Simulation summary

According to PBEsol+DMFT, WC-type NNb has a largest long-lived d-shell local moment in the paramagnetic state of 0.000 μB and a largest unscreened (instantaneous) d-shell local moment of 1.567 μB.
According to PBEsol+DMFT, Cu2Sb-type AlGeMn in P4/nmm has a largest long-lived d-shell local moment in the paramagnetic state of 2.127 μB and a largest unscreened (instantaneous) d-shell local moment of 2.695 μB.
According to PBEsol+DMFT, Sc substituting for Ni in Ni2B in I4/mcm (1 in 16) has a largest long-lived d-shell local moment in the paramagnetic state of 0.080 μB and a largest unscreened (instantaneous) d-shell local moment of 1.044 μB.
At the PBEsol+DMFT level, orthorhombic F5Rb2Ti in Immm shows a largest long-lived d-shell local moment in the paramagnetic state of 0.975 μB and a largest unscreened (instantaneous) d-shell local moment of 1.209 μB.
According to PBEsol+DMFT, trigonal CoCs2FS2 in P-3m1 has a largest long-lived d-shell local moment in the paramagnetic state of 0.037 μB and a largest unscreened (instantaneous) d-shell local moment of 1.316 μB.
At the PBEsol+DMFT level, a neutral Zr antisite on the vanadium site in rhombohedral CNVZr in R-3m (32-atom cell) shows a largest long-lived d-shell local moment in the paramagnetic state of 0.274 μB and a largest unscreened (instantaneous) d-shell local moment of 1.775 μB.
According to PBEsol+DMFT, a neutral Sc monovacancy (12-fold site) in hexagonal Co12P7Sc2 in P-6 (42-atom cell) has a largest long-lived d-shell local moment in the paramagnetic state of 0.320 μB and a largest unscreened (instantaneous) d-shell local moment of 1.430 μB.
According to PBEsol+DMFT, tetragonal CoCrRu2 in P4/mmm has a largest long-lived d-shell local moment in the paramagnetic state of 0.606 μB and a largest unscreened (instantaneous) d-shell local moment of 2.190 μB.